Q: What does PBE0-D3(BJ)//ωB97X-D3(BJ) give for dissociative electron ionisation of an isolated HfCl2Br2 molecule giving neutral HfCl2Br, Br⁺ and 2 outgoing electrons (remark: not checked against measurements)?
A: The thermochemical threshold energy at 0 K is 16.26 eV.

Task: estimate the ωB97M-V//ωB97X-D3(BJ) result for the gas-phase electron-impact dissociative ionization e + HfCl2(NH3) → HfCl2⁺ + NH3 + 2e (remark: not checked against measurements; spin-contaminated).
Answer: thermochemical threshold energy at 0 K 8.42 eV

Task: estimate the CCSD(T)//ωB97X-D3(BJ) result for the HfH2⁺ + Cl + 2e⁻ channel in electron ionization of gaseous HfH2Cl (remark: not checked against measurements).
Answer: thermochemical threshold energy at 0 K 12.46 eV

Task: estimate the PBE0-D3(BJ)//ωB97X-D3(BJ) result for the gas-phase ion-pair formation e⁻ + GaH3(py) → GaH2(py)⁺ + H⁻ + e⁻ (py: pyridine) (remark: not checked against measurements).
Answer: thermochemical threshold energy at 0 K 7.87 eV

Task: estimate the ωB97M-V//ωB97X-D3(BJ) result for dissociative electron ionisation of an isolated MoHCl3 molecule giving neutral MoCl3, H⁺ and 2 outgoing electrons (remark: not checked against measurements).
Answer: thermochemical threshold energy at 0 K 15.81 eV

Task: estimate the PBE0-D3(BJ)//ωB97X-D3(BJ) result for the process Hf(SiCl3)Cl3(g) + e⁻ → Hf(SiCl3)Cl2⁺(g, rearranged) + Cl(g) + 2e⁻ (remark: not checked against measurements).
Answer: thermochemical threshold energy at 0 K 11.50 eV

Task: estimate the r2SCAN-D4//ωB97X-D3(BJ) result for the gas-phase ion-pair formation e⁻ + CoCp(CO) → Co(CO)⁺ + Cp⁻ + e⁻ (remark: not checked against measurements).
Answer: thermochemical threshold energy at 0 K 9.46 eV

Task: estimate the r2SCAN-D4//ωB97X-D3(BJ) result for the gas-phase dissociative ionization e⁻ + Al(O)H → AlH + O⁺ + 2 e⁻ (remark: not checked against measurements).
Answer: thermochemical threshold energy at 0 K 19.11 eV